rev-vdW-DF2 gives the reaction H2O* + Br* → HBr* + OH* on Mo(321) precovered with 6.3 Br per nm² (1.11 nm² cell) (remark: not checked against measurements) a reaction energy at infinite separation of the adsorbed species of 0.68 eV.
ωB97M-V//r2SCAN+rVV10 gives the ligand transfer F* + Zn(C2H5)2 → C2H5* + ZnF(C2H5), which hands C2H5 to a top Al atom (originally bonded to 4 F and 2 O) on non-crystalline AlOF (1.39 nm² surface cell) (remark: not checked against measurements; one site of one small amorphous model; the starting site has a lower form) a reactant adsorption energy before reaction (negative means binding) of -0.78 eV, a reaction energy to the adsorbed products, referenced to the separated reactants, excluding desorption of -0.11 eV and a reaction energy with the surface in its lowest-energy configuration found, separated reactants to separated products of 1.02 eV.
r²SCAN gives the V_C–B complex in niobium(IV) carbide (NbC) (space group Fm3̄m) (B coordinated by 6 Nb) a net Bader charge of boron of -1.52 e and a volume of the B atom's Bader basin of 11.4 Å3.
PBEsol on HSE06 geometries gives the (Ge(Y)–Hᵢ) defect complex in cubic yttrium(III) oxide (space group Ia3̄) (charge -1, spin 1/2, on the Y site with 6 O at a mean 2.28 Å, about C1 symmetry, nucleus: Y with 6 O at 2.13 to 2.37 Å, 3.42 Å from the atom with the most spin) (remark: this charge is never the stable one) a net spin within the atom's Voronoi cell of 0.041 electrons.
rev-vdW-DF2 predicts that the transition state for diffusion of H into the stepped Rh(211) surface (the most weakly bound atom of an adsorbed layer of 15.5 H atoms/nm² (11 per cell), with the others left on the surface, between its most stable site up to 2.15 Å deep and that 2.15 to 4.3 Å deep) has a largest atomic displacement in the host lattice caused by all the cell's hydrogen atoms together of 0.15 Å and a total host strain energy E_strain from all H atoms in the cell of 0.57 eV.
HISS predicts that a near-interface V_Ga for Si₃N₄ on polar-face Al₀.₂₅Ga₀.₇₅N (5.8 Å deep in Al₀.₂₅Ga₀.₇₅N, measured from interface 1 (metal-polar (0001) face of Al₀.₂₅Ga₀.₇₅N against Si₃N₄), 4 N neighbours) (remark: one site in one model; the defect moves or rebonds away from this site; the same calculation in HSE06 missed its lab check) has a +4/+3 CTL relative to the Al₀.₂₅Ga₀.₇₅N VBM of 0.64 eV, a +3/+2 CTL relative to the Al₀.₂₅Ga₀.₇₅N VBM of 1.51 eV and a +2/0 CTL relative to the Al₀.₂₅Ga₀.₇₅N VBM of 1.51 eV.
HSE gives Mo on Sn's site in rutile SnO2 (space group P42/mnm) (net spin 1 μB at charge +1 and 2 μB at charge 0) (remark: such energies were too low in their lab check) a vertical defect-to-conduction-band transition energy, initial charge 0 of 1.03 eV and a vertical optical emission energy, defect to valence band, charge 0 before capture of 1.83 eV.
r2SCAN+rVV10//rev-vdW-DF2 predicts that the reaction H2* → 2 H* on Al-terminated Al3Ti(110) precovered with 21.4 H per nm² (surface cell area 1.4 nm²) (remark: the same calculation in rev-vdW-DF2 missed its lab check on clean surfaces' barriers; the barrier may be too high, as the path starts above the reactants' lowest state; the layer rearranges into a higher form than its reference, and a lower one may exist; DFT didn't follow the whole path) has a forward barrier Ea,fwd, referenced to the adsorbed reactant of 1.45 eV and a saddle-point energy with respect to the gaseous reactant of 1.38 eV.